Crystal  Symmetry  System  Functional  Remark  Total spin magnetic moment of the cell [μB]  Largest local magnetic moment (spin contribution) [μB]
WMoSe3Te  P-3m1  Sb substituting for Te, 1 in 8  r²SCAN+D3(BJ)  doubtful: the moment doesn't fit the electron count, so bands are partly filled on this k-mesh  0.806  0.091
barium bromide BaBr2  P31m, no. 157  neutral bromine vacancy defect (11-fold site), 27-atom cell  PBEsol  doubtful: the moment doesn't fit the electron count, so bands are partly filled on this k-mesh  0.753  0.013
HFeO2  P1  neutral O interstitial, 32-atom cell  rev-vdW-DF2+U  -  0.000  4.227
cesium gallium selenide CsGaSe2  C2, no. 5  neutral gallium vacancy defect (site 2 of 2), 32-atom cell  PBEsol  -  1  0.142
hexagonal GdInO3  -  gallium dopant on an indium site, 1 in 6  PBEsol  -  42  6.863
chalcopyrite AgInTe2  -  rhodium dopant on a silver site, 1 in 10  WC  doubtful: the moment doesn't fit the electron count, so bands are partly filled on this k-mesh  0.741  0.459
cesium lithium titanium oxide Cs2Li2TiO4  P-1, no. 2  arsenic dopant on an oxygen site (site 2 of 4), 1 in 16  MS0  -  0.999  0.354
MnB2GeO6  R-3, no. 148  neutral oxygen vacancy defect, 40-atom cell  TASK  -  20  4.676